Computed values

Formula  Space group  System  Theory  Remark  Ballistic-limit G/W [G₀/nm]  Ballistic conductance per unit area [×10¹⁵ S/m²]  Specific ballistic conductance (G/A) divided by its bulk value  Conductivity normalised by its bulk value at the same constant τ  Ballistic conductance relative to the clean film along the same crystal direction
scandium trialuminide (Al₃Sc)  Pm3̄m  unsupported (111) film with a thickness of 3.07 nm, made, thickness: 13 atomic layers, top-side adsorbate: ordered H at 3.5 atoms/nm², temperature: 300 K, transport direction: [12̄1]  DFT-r2SCAN  not checked against measurements  14.1  0.357  0.634  0.447  0.975